{"formula": "Y25Sb5Se18Cl2", "sg": "P1", "case": "middle pair", "xc": "LDA", "remark": "doubtful: it includes the strain energy of another functional's geometry", "E_int of the pair (< 0 for attraction) [eV]": -0.055}
{"formula": "AlVO3", "sg": "C2/m", "xc": "PBEsol", "net magnetic moment μ [Bohr magnetons per atom]": 0.40}
{"formula": "V2W7", "sg": "P-3m1", "case": "(10-10) surface, 7.6 Å film", "xc": "PET-MAD-S 1.6 (machine-learned potential)", "γ_surf [J m⁻²]": 3.77}
{"formula": "TaOs", "sg": "C2/c", "xc": "r2SCAN", "volume [Å^3/atom]": 16.1}
{"formula": "La2FeSnO6 (11-20) surface", "sg": "R-3", "case": "11.6 Å film", "xc": "r2SCAN+rVV10", "remark": "not the ground state", "CBM depth below vacuum [eV]": 3.62}
{"formula": "Nb5Se4", "sg": "I4/m", "case": "Lu(Nb) (12-fold site), 1 in 15", "xc": "HSE06", "ΔE_sub [eV]": 0.63}
{"formula": "NbIr8 (110) surface", "sg": "I4/mmm", "case": "17.4 Å film", "xc": "r2SCAN", "nearest-neighbor distance averaged over all atoms [angstrom]": 2.694, "z_max − z_min of the slab's atomic positions [angstrom]": 15.34, "shortest interatomic distance [angstrom]": 2.656}
{"formula": "V5Cr4Ni (101) surface", "sg": "P4/mmm", "case": "11.3 Å film", "xc": "LDA", "remark": "doubtful: it includes the strain energy of another functional's geometry", "γ_surf [J m⁻²]": 3.51}